According to r²SCAN, V_O in a-In-Sn-Zn-O (In:Sn:Zn = 1:1:1) (mean over sites, E_F = E_c, versus ½O2) (remark: a learned potential made the glass; not checked against measurements; some of its traps are shallow in r2SCAN, and may ionise in a larger cell) has a formation energy (charge 0) of 3.54 eV.